First-principles data

1. Bi$_{5}$Ga$_{3}$In$_{2}$ (space group #119), +2.4% (100) biaxial strain: PBEsol average DOS within approximately ±0.2 eV of the Fermi level 0.143 states/eV per atom, elastic strain energy 7.795 meV atom⁻¹, average in-plane stress (σ$_{xx}$ + σ$_{yy}$)/2 (tensile > 0) 1.474 GPa
2. In4AlPAs4 (space group R3m), -3% uniaxial strain along [11-20]: PBEsol wavenumber of the lowest-lying optical phonon at the Brillouin zone centre (negative if imaginary) 31.56 1/cm
3. GePd$_{2}$Si (space group #225): PBEsol average DOS within approximately ±0.2 eV of the Fermi level 0.398 states/eV per atom, mean magnitude of the group velocity on the Fermi surface 8.354 10⁵ m/s, G$_{VRH}$ 25.06 GPa, isotropic Young's modulus in the Voigt–Reuss–Hill (VRH) scheme 71.42 GPa, single-crystal elastic constant C11 183.7 GPa, single-crystal elastic constant C12 146.3 GPa
4. CHf$_{3}$N$_{3}$Nb (space group #71): RPA@r²SCAN E$_{f}$ -1.48 eV/atom